MnCoAs2 [P-3m1] by r2SCAN -> volumetric mass density 7.09 g/cm³, energy relative to the most stable decomposition products 3 meV atom⁻¹, cohesive energy E_c 3.76 eV per atom, density of states at the Fermi level 0.32 per eV per atom
ScGaHfSe4 [No. 11] by r2SCAN+rVV10 -> volumetric mass density 5.93 g/cm³, energy relative to the most stable decomposition products 92 meV atom⁻¹, cohesive energy E_c 4.91 eV per atom